Formula	Space group	System	Theory	Result
Pb2HfZrO6	P4/mmm	-	DFT (PBEsol)	lattice constant a 4.129 Å; lattice constant c 8.259 Å; density 9.200 g/cm³; mean distance to the nearest neighbour 2.235 Å
TiYO3	P3m1	P = 10 GPa	DFT (PBEsol)	lattice constant a 3.432 Å; lattice constant c 5.338 Å; density 5.634 g/cm³; mean distance to the nearest neighbour 2.081 Å; mean distance from the Ti site to its 7 nearest neighbours 2.164 Å